DFT results

compound & space group & system & functional & result \\
\hline
W$_{2}$NbCrN$_{4}$ & P3m1 & (0001) plane strained biaxially by +2% & DFT (PBEsol) & density of states within about 0.4 eV of the Fermi energy 0.506 states/eV per atom; energy difference ΔE with respect to the unstrained lattice 17.38 meV atom⁻¹; average in-plane normal stress (+ tensile, − compressive) 13.82 GPa \\
Co4NiSi10 & I4/m & -2.25% biaxial strain in the (001) plane & PW91 & density of states within about 0.4 eV of the Fermi energy 0.275 states/eV per atom \\
Mo$_{4}$FeSe$_{8}$ & F$\bar{4}$3m & - & DFT-LDA & density of states within about 0.4 eV of the Fermi energy 0.751 states/eV per atom; spin polarization near the Fermi level -16.50 %; maximum atom-resolved spin moment 3.062 μB \\
RhIr$_{3}$O$_{8}$ & P2/m & - & DFT (PBEsol) & density of states within about 0.4 eV of the Fermi energy 0.502 states/eV per atom \\